HISS predicts that an O vacancy near the interface of amorphous Al2O3 on amorphous In3GaZn2O8 (2.6 Å into the amorphous In3GaZn2O8 from interface 1) (remark: one site in one model; a metastable level in HSE06; the glass itself may hold the carrier; the same calculation in HSE06 missed its lab check) has a thermodynamic charge-state transition energy (+1/0) measured from the valence band top of amorphous In3GaZn2O8 of 2.62 eV. HSE06 hybrid DFT gives oxygen vacancy near the a-HfO2/a-In3GaZn2O8 interface (depth in a-HfO2 = 0.8 Å, relative to interface 1) (remark: one site in one model; one charge is only metastable; the defect moves or rebonds away from this site; a lower structure may be missing; this method missed its lab check) a thermodynamic charge-state transition energy (+2/0) measured from the valence band top of amorphous In3GaZn2O8 of 3.86 eV.